At the ωB97X-D3(BJ) level, the gas-phase reaction RuO(NH2)F3 + NH3 → RuO(NH2)2F2 + HF shows a Ru-F distance (reacting bond in the first reactant) of 1.87 Å, a Ru-F Mayer bond order (reacting bond in the first reactant) of 0.80, a Hirshfeld charge on the Ru in the first reactant of 0.93 e, a H-N distance (reacting bond in the second reactant) of 1.01 Å and a H-N Mayer bond order (reacting bond in the second reactant) of 1.00. According to r2SCAN, an O atom (bonded to 2 Ga and 1 Zn; 2.49 Å from the defect) at an O vacancy (charge +2; the missing O was bonded to 2 Ga and 1 Zn; nearest metals Ga at 1.6 Å, Ga at 2.0 Å, Zn at 2.4 Å, Ga at 3.3 Å and Zn at 3.3 Å) in amorphous oxide with a metal composition of In:Ga:Zn = 1:3:6 (remark: not checked against measurements; a learned potential made the glass; includes a lasting rearrangement of the glass; without the cell's charged background, about 0.2 eV higher per unit of positive charge; with the core hole its sign may differ) has an initial-state O 1s binding-energy shift (relative to its element's mean in the defect-free film) of -0.02 eV and an initial-state O 1s binding-energy shift (relative to the same atom without the defect) of 0.17 eV. According to HSE06, interstitial hydrogen near the interface of a HfO2/SiO2 stack on Si0.75Ge0.25(001) strained to the Si lattice (1.4 Å into the amorphous SiO2 from interface 4, the lower (001) face of Si0.75Ge0.25 against SiO2, bonded to 1 Si at charge +1, bonded to 1 Si at charge -1) (remark: one site in one model; its rebonding leaves an atom further out short of a bond; this method missed its lab check) has an effective correlation energy U (charge 0) of 0.52 eV. According to HSE06 ΔSCF on r2SCAN+rVV10 geometries, an F atom (bonded to Si) of intact adsorbed SiF4 on clean monoclinic HfO2(001) slab (coverage = 0.95/nm2) (remark: not checked against measurements; the surface is metastable, as it has a lower form; at best metastable, as a reacted form is lower; a bond of the surface opens) has a core-level F 1s binding-energy shift (relative to F bonded to Si in gaseous SiF4) of -1.78 eV. According to HSE06, polar orthorhombic (Pca21) Hf0.5Zr0.5O2 with Zn on 6.25% of the cation sites and W on 6.25% of the cation sites (stress-free, one quasi-random Hf14Zr14Zn2W2O64 cell, single domain, axis 1 the long one and 3 along the polarization as counted from fluorite) (remark: not checked against measurements) has an elastic constant C11 of 284 GPa, an elastic constant C22 of 377 GPa, an elastic constant C33 of 377 GPa, an elastic constant C23 of 122 GPa, an elastic constant C13 of 77 GPa and an elastic constant C12 of 108 GPa. According to HSE06-D3(BJ)//r2SCAN+rVV10, the etch reaction CuCl2(s) + CH3COOH(g) → CuCl(CH3COO)(g) + HCl(g) of bulk CuCl2 crystal (space group C2/m) (remark: only r2SCAN+rVV10 has a lab check's verdict) has an overall reaction energy per atom removed of 2.09 eV. According to r2SCAN, the C(Si)–Si(C) complex in 4H-SiC (4H, q = +1, Cs symmetry) has a mean distance from C to 3 C neighbours (for the defect's C, 96-site cell, one k-point) of 1.658 Å, a bond length Si-C (at the defect, 96-site cell, one k-point) of 1.840 Å and a net spin moment of 1 μB. According to HSE06, the Si(Al)–Y(Al) complex in AlN (charge 0, spin 1/2, about C1 symmetry, nucleus: Al with 4 N at 1.87 to 1.90 Å, 3.13 Å from the atom with the most spin) (remark: the isotropic part lacks core polarization) has a principal ²⁷Al hyperfine value (smallest in size) of 31.8 MHz, a principal ²⁷Al hyperfine value (middle in size) of 32.2 MHz and a principal ²⁷Al hyperfine value (largest in size) of 37.5 MHz. According to PBE0-D3(BJ)/SMD//B3LYP-D4, the aqueous oxidation of the Si-Si bond of SiH2(NH2)-SiH3 (a cluster model of silicon-rich nitride) by HO2⁻ (microsolvated by 3 additional H2O, c(etchant) = 1 mol/L, oxidation in multiple steps) (remark: this method missed its lab check; probably overstates the barrier, as another protonated group would leave first) has a Gibbs energy barrier at 25 °C (largest rise from the reactants or any minimum reached first, even off the path) of 40.9 kJ/mol and a log10 of the Eyring rate per bond in s⁻¹ (25 °C, 1 mol/L of etchant) of 5.6. According to HSE06, Mo on W's site next to interstitial H in 2H-WS2 (space group P63/mmc) (2H polytype, at the measured lattice, charge -1, Cs symmetry) has a bond length H-S (at the defect) of 1.428 Å. According to r2SCAN+rVV10, the reaction PH3(g) → PH2* + H* (dissociative adsorption; PH2 goes to the Ga atom and H to the N atom) at two bonded surface atoms (bare Ga and bare N) on bare (11-20) face of GaN (computational cell spanning 1.14 nm^2) (remark: not checked against measurements) has an adsorption energy before reaction (negative if bound) of -1.03 eV and a reaction energy (from the separated reactants to the product) of -1.65 eV. At the r2SCAN+rVV10//rev-vdW-DF2 level, the reaction Ru(chd)(CO)3* → Ru(cyclo[CH2CHCHCHCHCH])(CO)3* + H* on Ru(0001) precovered with 3.8 CO per nm² (1.59 nm² cell, chd: 1,3-cyclohexadiene) (remark: the same calculation in rev-vdW-DF2 missed its lab check on clean surfaces' barriers; it binds differently on the clean surface) shows an energy of the transition state less that on the clean surface, both relative to the gas of 0.61 eV. According to HSE06-D3(BJ)//r2SCAN+rVV10, the reaction In-O-H* + ZnEt2 → In-O-ZnEt* + C2H6 (next cycle's ligand exchange; following O-H* + InMe3 → O-InMe2* + CH4 and then O-InMe2* + H2O → O-InMe(OH)* + CH4 and then O-InMe(OH)* + H2O → O-In(OH)2* + CH4; the grafted In is bonded to one O and one OH of the surface) on α-cristobalite SiO2(101) with 4.9 single silanols per nm² (1.63 nm² cell) (remark: r2SCAN+rVV10 missed its lab check on barriers; other bonds change too; the starting surface has a lower form) has a reverse barrier (from the adsorbed products) of 1.66 eV. At the HSE06 level, Ge on Te's site in BiSbTe3 (space group P2/m) (an ordered alloy, on the 2n site with 1 Sb + 2 Bi neighbours at a mean 3.04 Å, with the pure elements as reservoirs) (remark: an unsure finite-size correction; not checked against measurements) shows a formation energy with Fermi level in mid gap of 1.39 eV, a most stable charge with Fermi level in mid gap of -2 e, a formation energy with Fermi level at valence band top (charge 0) of 1.72 eV and a formation energy with Fermi level at valence band top (charge -2) of 2.02 eV. According to r2SCAN, a Ga atom (bonded to 4 O; 2.36 Å from the defect) at interstitial H (charge -1; as a hydroxyl; nearest metals Ga at 2.4 Å, Zn at 2.5 Å, Zn at 2.5 Å, Ga at 2.8 Å and Ga at 3.0 Å) in amorphous ternary oxide containing gallium and zinc in a mole ratio of 1 to 1 (remark: such values missed their lab check; a learned potential made the glass; metals trap two of the electrons) has a quadrupole coupling C_Q of ⁷¹Ga of -19.7 MHz and a field-gradient asymmetry η of 0.56. At the DD-PBE0 on HSE06 geometries level, Au(Ti) in antiferrodistortive SrTiO3 (charge -2, spin 1/2, about C1 symmetry, nucleus: Ti with 6 O at 1.84 to 2.07 Å, 3.87 Å from the atom with the most spin) (remark: not checked against measurements; this charge is never the stable one; some of the distortion may be the host's own) shows a quadrupole coupling eQVzz/h of ⁴⁷Ti of -27.2 MHz. At the r2SCAN level, the Cl(O)–Nb(Zr) complex in monoclinic ZrO2 (defect charge -2, O site with CN = 3, host d(O–Zr) = 2.05–2.16 Å) (remark: such values missed their lab check) shows an initial-state O 1s binding-energy shift from the perfect crystal (one atom 2.1 Å from the defect's centre, the lower in value of 2 sorts there) of -0.50 eV, an initial-state O 1s binding-energy shift from the perfect crystal (one atom 2.1 Å from the defect's centre, the higher in value of 2 sorts there) of -0.15 eV, an initial-state O 1s binding-energy shift from the perfect crystal (one atom 2.5 Å from the defect's centre) of -0.12 eV, an initial-state O 1s binding-energy shift from the perfect crystal (one atom 2.6 Å from the defect's centre) of -0.76 eV, an initial-state O 1s binding-energy shift from the perfect crystal (one atom 2.8 Å from the defect's centre) of -0.31 eV and an initial-state O 1s binding-energy shift from the perfect crystal (one atom 3.3 Å from the defect's centre) of -0.22 eV. According to r2SCAN on r2SCAN+rVV10 geometries, a surface Ti atom (bonded to 7 Si, and to F of the adsorbate; 0.1 Å above the adsorbate-free surface's top heavy atom) beside reacted SF4 (split into S (on Si and Ti), 3 × F (on Ti) and F (on Si and Ti)) on clean (001) face of TiSi2 in the C54 structure (coverage = 0.64/nm2) (remark: the thin slab distorts; the surface is metastable, as it has a lower form; other products may be lower) has a Bader charge of Ti (ground state) of 1.50 e and a Bader charge of Ti (with the core hole, counting its charge) of 1.09 e. At the rev-vdW-DF2 level, the reaction Ir(cod)(Cp)* + O* → Ir(cod)* + cyclo[CH(O)CHCHCHCH]* on Ir(211) precovered with 7.7 O per nm² (1.82 nm² cell, cod: 1,5-cyclooctadiene) (remark: this method missed its lab check on clean surfaces' barriers; the path may rise further; the barrier may be too low, as DFT didn't follow the whole path; only an estimate, as no saddle converged) shows an activation barrier from the separately adsorbed reactants of 1.42 eV. At the RPBE on r2SCAN geometries level, vacancy-mediated migration of vanadium in MoC (space group P-6m2, No. 187) (Mo sublattice, paired with V_Mo, rich limits at the elemental references or the onset of spontaneous vacancy formation, other compounds not considered) (remark: the same calculation in r2SCAN missed its lab check; diffusion in real samples may be far faster) shows an activation energy of diffusion with equilibrium vacancies (Mo-rich) of 8.27 eV and an activation energy of diffusion with equilibrium vacancies (C-rich) of 7.90 eV. At the HSE06 on r2SCAN geometries level, an O atom (bonded to 3 In and 1 Ga at 1.87 to 2.38 Å) in amorphous ternary oxide containing indium and gallium in a mole ratio of 3 to 1 (defect-free quenched configuration #8) (remark: such values missed their lab check; a learned potential made the glass) shows a quadrupole coupling C_Q of ¹⁷O of 4.50 MHz. According to r2SCAN on HSE06 geometries, the Ti(Hf)–H(i) complex in ordered Hf0.5Zr0.5O2 (space group Pc, No. 7) (polar orthorhombic phase, Hf and Zr in alternate (001) planes, charge 0, spin 1/2, about C1 symmetry, nucleus: Ti with 7 O at 2.08 to 2.36 Å and 1 H at 2.30 Å, part of the defect and with the most spin) (remark: not checked against measurements) has a quadrupole coupling eQVzz/h of ⁴⁷Ti of 52.4 MHz. According to r2SCAN on r2SCAN+rVV10 geometries, a surface Ta atom (bonded to 3 N, and to Cl of the adsorbate; level with the adsorbate-free surface's top heavy atom; one of 2 alike) beside reacted SiMe3Cl (split into C2H6Si (on Ta), CH3 (on Ta) and Cl (on Ta)) on bare θ-TaN(0001), ending in Ta (coverage = 1.12/nm2) (remark: the surface is metastable, as it has a lower form; other products may be lower) has a Bader charge of Ta (ground state) of 0.97 e and a Bader charge of Ta (with the core hole, counting its charge) of 0.35 e. According to LAK ΔSCF on r2SCAN geometries, an In atom (with a share of the trapped electrons; neighbours O at 2.06, 2.11, 2.20 and 2.21 Å; nearest metal Zn at 3.06 Å; 2.06 Å from the defect) at an O vacancy (charge 0; the missing O was bonded to 3 In and 1 Zn; nearest metals In at 2.1 Å, Zn at 2.1 Å, In at 2.1 Å, In at 2.4 Å and In at 3.8 Å) in amorphous In-Zn oxide (In:Zn = 5:1) (remark: not checked against measurements; a learned potential made the glass; it may ionize in a larger cell) has a core-level In 3d binding-energy shift (relative to its element's mean in the defect-free film) of -0.54 eV.